| Compound | Case | Method | Remark | Net s spin on the atom (in its PAW sphere) [electrons] | Net p spin on the atom (in its PAW sphere) [electrons] | Net d spin on the atom (in its PAW sphere) [electrons] |
|---|---|---|---|---|---|---|
| amorphous indium gallium oxide with an atomic In:Ga ratio of 1:2 | Ga atom (neighbours O at 1.85, 1.87 and 1.90 Å; nearest metal Ga at 2.90 Å; 1.52 Å from the defect) with the most spin in its sphere at an O vacancy (charge +1; the missing O was bonded to 1 In and 2 Ga; nearest metals Ga at 1.5 Å, Ga at 1.9 Å, In at 2.4 Å, Ga at 3.5 Å and Ga at 3.5 Å) | r2SCAN | a learned potential made the glass; this form is never the stable one in HSE06 | 0.071 | 0.083 | 0.011 |